First-principles data

compound, symmetry, functional, calculated band gap Eg [eV]
La3As2S, Immm, HISS, 0.0